Q: What does DFT-PBEsol give for Zr2Ge2SeS [P4mm] (remark: doubtful)?
A: The DOS within ~0.2 eV of EF is 0.149 states/eV per atom.

Q: What does DFT-PBEsol give for Ta2TiVC4 [P2/m] (ε_biax = -2% in the (010) plane)?
A: The DOS within ~0.2 eV of EF is 0.397 states/eV per atom, the E_strained − E_unstrained is 18.23 meV/atom and the average in-plane stress (σxx + σyy)/2 (tensile > 0) is -14.20 GPa.

Task: estimate the DFT (LDA) result for IrCu3 [R-3m] (constrained to the IrCo3 lattice).
Answer: DOS within ~0.2 eV of EF 0.548 states/eV per atom and mean Fermi speed 4.957 10⁵ m/s

Task: estimate the vdW-DF-cx result for TaMo5 [Cmmm] (+1% biaxial strain in the (001) plane) (remark: doubtful: the average over energy may be far from the value at the Fermi level itself, and can even change the other way).
Answer: DOS within ~0.2 eV of EF 0.544 states/eV per atom

Task: estimate the DFT-PBE result for delta-AuSn [P63/mmc] (-2% uniaxial strain along [1-100]).
Answer: DOS within ~0.2 eV of EF 0.341 states/eV per atom, mean Fermi speed 11.14 10⁵ m/s, E_strained − E_unstrained 0.423 meV/atom and uniaxial tensile stress (negative in compression) -0.450 GPa

Q: What does DFT-PBEsol give for Pt3Zn3Ge2 [Pm] (-2.4% biaxial strain in the (001) plane)?
A: The DOS within ~0.2 eV of EF is 0.312 states/eV per atom, the E_strained − E_unstrained is 5.964 meV/atom and the average in-plane stress (σxx + σyy)/2 (tensile > 0) is -2.667 GPa.

Q: What does DFT-PBE give for B1 LaAs ((110) plane strained biaxially by -1.5%, remaining dimensions unchanged) (remark: doubtful)?
A: The DOS within ~0.2 eV of EF is 0.102 states/eV per atom.

Task: estimate the MS2 result for InVP2I2 [P-6m2].
Answer: DOS within ~0.2 eV of EF 0.392 states/eV per atom

Q: What does r²SCAN+rVV10 give for NbSnTe4 [P3m1] (+1.5% biaxial strain in the (0001) plane)?
A: The DOS within ~0.2 eV of EF is 0.750 states/eV per atom.

Q: What does LDA (VWN) give for WSe3 [Pm-3m]?
A: The DOS within ~0.2 eV of EF is 0.690 states/eV per atom and the mean Fermi speed is 5.976 10⁵ m/s.

Q: What does DFT-PBEsol give for CuAl2-type AgIn2 (ε_biax = -0.8% in the (001) plane) (remark: doubtful: the k-mesh, or the interpolation on it, may be too coarse)?
A: The DOS within ~0.2 eV of EF is 0.390 states/eV per atom.

Task: estimate the r²SCAN+rVV10 result for 1T-TaS2 (+1% uniaxial strain parallel to [1-100]).
Answer: DOS within ~0.2 eV of EF 0.505 states/eV per atom, mean Fermi speed 5.329 10⁵ m/s, E_strained − E_unstrained 0.944 meV/atom and uniaxial tensile stress (negative in compression) 1.501 GPa

Q: What does DFT-PBEsol give for Ta2W3CN4 [P-6m2] (-1% biaxial strain in the (11-20) plane)?
A: The DOS within ~0.2 eV of EF is 0.415 states/eV per atom, the E_strained − E_unstrained is 5.308 meV/atom and the average in-plane stress (σxx + σyy)/2 (tensile > 0) is -8.062 GPa.

Q: What does DFT (LDA) give for YMo4N5 [P4/mmm] (+3% uniaxial strain along [001])?
A: The DOS within ~0.2 eV of EF is 0.763 states/eV per atom.

Q: What does DFT-PBEsol give for PdAgCu2 [P4/mmm] (constrained to the AuAgCu2 lattice)?
A: The DOS within ~0.2 eV of EF is 0.309 states/eV per atom.

Q: What does PW91 give for ScAgO3 [Pm-3m] (constrained to the LaAgO3 lattice) (remark: doubtful)?
A: The DOS within ~0.2 eV of EF is 0.281 states/eV per atom.

Q: What does WC+SOC give for HfNbN2 [P4/mmm]?
A: The DOS within ~0.2 eV of EF is 0.424 states/eV per atom.

Q: What does revPBE give for ordered W0.5Mo0.5N [P-3m1]?
A: The DOS within ~0.2 eV of EF is 0.451 states/eV per atom and the mean Fermi speed is 7.231 10⁵ m/s.

Task: estimate the DFT-PBEsol result for ScS [Fm-3m] (constrained to the SmS lattice).
Answer: DOS within ~0.2 eV of EF 0.820 states/eV per atom and mean Fermi speed 5.052 10⁵ m/s

Q: What does DFT (LDA) give for MoReS4 [Cm] (+2.4% uniaxial strain parallel to [010])?
A: The DOS within ~0.2 eV of EF is 0.501 states/eV per atom.

Q: What does DFT-PBE give for La2TiRuO6 [P4/mmm]?
A: The DOS within ~0.2 eV of EF is 0.282 states/eV per atom.

Task: estimate the DFT (LDA) result for ordered Si1.5Ge0.5C [I-4m2].
Answer: DOS within ~0.2 eV of EF 0.164 states/eV per atom

Q: What does DFT (LDA) give for Fe3Co2Ni [P4/mmm] (uniaxial strain ∥ [001]: +3%, transverse dimensions constant) (remark: doubtful: the average over energy may be far from the value at the Fermi level itself, and can even change the other way)?
A: The DOS within ~0.2 eV of EF is 1.192 states/eV per atom and the DOS spin polarization near EF is -75.09 %.

Q: What does RPBE give for HfMoN2 [P-6m2] (ε_biax = +1.5% in the (11-20) plane)?
A: The DOS within ~0.2 eV of EF is 0.635 states/eV per atom, the E_strained − E_unstrained is 6.980 meV/atom and the average in-plane stress (σxx + σyy)/2 (tensile > 0) is 6.758 GPa.

Q: What does PBE+D3(BJ) give for NbSSe [P-3m1]?
A: The DOS within ~0.2 eV of EF is 0.884 states/eV per atom, the stiffness matrix element C11 is 163.4 GPa, the stiffness matrix element C12 is 55.00 GPa, the stiffness matrix element C13 is 16.25 GPa, the stiffness matrix element C33 is 58.58 GPa and the stiffness matrix element C44 is -8.90 GPa.

Q: What does DFT-PBEsol give for CdSnO2 [P4/nmm] (at 6 GPa)?
A: The DOS within ~0.2 eV of EF is 0.190 states/eV per atom.

Task: estimate the BLYP result for TaNbAsP [Imm2] (+6.75% shear strain between [001] and [010]) (remark: doubtful).
Answer: DOS within ~0.2 eV of EF 0.115 states/eV per atom

Task: estimate the AM05 result for LiBiH6 [R-3] (remark: doubtful).
Answer: DOS within ~0.2 eV of EF 0.087 states/eV per atom

Q: What does DFT-PBEsol give for Hf4VN5 [R-3m]?
A: The DOS within ~0.2 eV of EF is 0.408 states/eV per atom.

Q: What does PBE+SOC give for dhcp Ag?
A: The DOS within ~0.2 eV of EF is 0.274 states/eV per atom.

Task: estimate the SCAN result for AlTiO3 [Pm-3m] (at 4 GPa).
Answer: DOS within ~0.2 eV of EF 0.245 states/eV per atom

Task: estimate the TPSS result for BaSnSbCl [Amm2] (constrained to the PbSnSbCl lattice).
Answer: DOS within ~0.2 eV of EF 0.273 states/eV per atom and mean Fermi speed 7.226 10⁵ m/s